Compound	Symmetry	Functional	Result
hexagonal LiSrP	P6₃/mmc, #194	r2SCAN meta-GGA	cell volume per atom 22.2 A^3/atom
monoclinic BiAuO(SO₄)	P2₁/c, #14	r2SCAN+rVV10	crystal density 7.01 g cm⁻³; E_hull (compound itself excluded from the hull) 134 meV atom⁻¹; atomization energy per atom 4.09 eV/atom
monoclinic Sc₃ZrN	P2/m, #10	r2SCAN meta-GGA	cell volume per atom 19.1 A^3/atom
rhombohedral Sr₂Pt₃O₈	R3̄m, #166	r2SCANh	theoretical E_gap 2.01 eV